First-principles data

1. cubic intermetallic Hg₃In (Pm3̄m): anisotropic Eliashberg theory in PBEsol Tc obtained by solving the anisotropic Eliashberg equations 2.4 K
2. trigonal NaAl₂Ge₂ (sodium aluminum germanide) (P3̄m1): anisotropic Eliashberg theory in PBEsol Tc obtained by solving the anisotropic Eliashberg equations 1.1 K